First-principles data

When BaSiN2 (Cmce) is calculated with diffusion Monte Carlo on cohesion (with LDA's fixed nodes), the diffusion Monte Carlo cohesive energy is 5.52 eV atom⁻¹. When CaBr2F8 (I422) is calculated with diffusion Monte Carlo on cohesion (with LDA's fixed nodes), the diffusion Monte Carlo cohesive energy is 2.67 eV atom⁻¹. We ran diffusion Monte Carlo on cohesion (with LDA's fixed nodes) on Cs5Se2I (I4/mcm) and found that its diffusion Monte Carlo cohesive energy is 2.71 eV atom⁻¹. We ran diffusion Monte Carlo on cohesion (with LDA's fixed nodes) on Cs3SiTe3 (C2/m) and found that its diffusion Monte Carlo cohesive energy is 3.09 eV atom⁻¹. We ran diffusion Monte Carlo on cohesion (with LDA's fixed nodes) on Al3BC3 (P63/mmc) and found that its diffusion Monte Carlo cohesive energy is 5.87 eV atom⁻¹. We ran diffusion Monte Carlo on cohesion (with LDA's fixed nodes) on BeB2 (beryllium diboride) (F-43m) and found that its diffusion Monte Carlo cohesive energy is 5.08 eV atom⁻¹. When TeF4 (tellurium tetrafluoride) (P41) is calculated with diffusion Monte Carlo on cohesion (with LDA's fixed nodes), the diffusion Monte Carlo cohesive energy is 3.21 eV atom⁻¹. When Y2Zr5O13 (P1) is calculated with diffusion Monte Carlo on cohesion (with LDA's fixed nodes), the diffusion Monte Carlo cohesive energy is 7.58 eV atom⁻¹. We ran diffusion Monte Carlo on cohesion (with LDA's fixed nodes) on Si2B11P (Cm) and found that its diffusion Monte Carlo cohesive energy is 5.83 eV atom⁻¹. We ran diffusion Monte Carlo on cohesion (with LDA's fixed nodes) on MgB2C2 (Cmce) and found that its diffusion Monte Carlo cohesive energy is 5.97 eV atom⁻¹. We ran diffusion Monte Carlo on cohesion (with LDA's fixed nodes) on ordered MgTe0.25Se0.75 (R3m) and found that its diffusion Monte Carlo cohesive energy is 3.46 eV atom⁻¹. We ran diffusion Monte Carlo on cohesion (with LDA's fixed nodes) on ScMgCCl (P63mc) and found that its diffusion Monte Carlo cohesive energy is 4.67 eV atom⁻¹. When chalcopyrite magnesium silicon nitride is calculated with diffusion Monte Carlo on cohesion (with LDA's fixed nodes), the diffusion Monte Carlo cohesive energy is 5.32 eV atom⁻¹. When Mg2Be2ON2 (R-3m) is calculated with diffusion Monte Carlo on cohesion (with LDA's fixed nodes), the diffusion Monte Carlo cohesive energy is 4.91 eV atom⁻¹. When AsF5 (arsenic pentafluoride) (P63/mmc) is calculated with diffusion Monte Carlo on cohesion (with LDA's fixed nodes), the diffusion Monte Carlo cohesive energy is 3.49 eV atom⁻¹. We ran diffusion Monte Carlo on cohesion (with LDA's fixed nodes) on Cs9(CN)2I7 (C2/m) and found that its diffusion Monte Carlo cohesive energy is 3.51 eV atom⁻¹. We ran diffusion Monte Carlo on cohesion (with LDA's fixed nodes) on BOF (boron oxyfluoride) (Pnma) and found that its diffusion Monte Carlo cohesive energy is 6.04 eV atom⁻¹. When CO2 (carbon dioxide) (P42/mnm) is calculated with diffusion Monte Carlo on cohesion (with LDA's fixed nodes), the diffusion Monte Carlo cohesive energy is 5.74 eV atom⁻¹. When B3N3I2 (Cm) is calculated with diffusion Monte Carlo on cohesion (with LDA's fixed nodes), the diffusion Monte Carlo cohesive energy is 5.43 eV atom⁻¹. As measured, BeS (F-43m) has a cohesive energy of 824 kJ/mol, or 4.27 eV per atom (heats of formation). When zinc-blende BeS (F-43m) is calculated with diffusion Monte Carlo on cohesion (with LDA's fixed nodes), the diffusion Monte Carlo cohesive energy is 4.42 eV atom⁻¹. We ran diffusion Monte Carlo on cohesion (with LDA's fixed nodes) on Ca(BrO3)2 (P-3) and found that its diffusion Monte Carlo cohesive energy is 2.93 eV atom⁻¹. When pyrite-type magnesium ditelluride (Pa-3) is calculated with diffusion Monte Carlo on cohesion (with LDA's fixed nodes), the diffusion Monte Carlo cohesive energy is 2.86 eV atom⁻¹. When TeI2 (tellurium diiodide) (P42/mnm) is calculated with diffusion Monte Carlo on cohesion (with LDA's fixed nodes), the diffusion Monte Carlo cohesive energy is 1.62 eV atom⁻¹. When AlSiSe3 (P-31m) is calculated with diffusion Monte Carlo on cohesion (with LDA's fixed nodes), the diffusion Monte Carlo cohesive energy is 3.94 eV atom⁻¹.